Simulation summary

formula, system, functional, remark, "lowest resonant phonon-scattering frequency (sharp or broad, from the scattering phase shifts) [THz]"
sphalerite ZnSe, "Si_{Zn}, net charge +2 e", PBEsol (partly with r²SCAN force constants) + T-matrix, not checked against measurements; the defect's scattering is probably a little low; a charged defect's resonance can depend on the cell's size, 2.8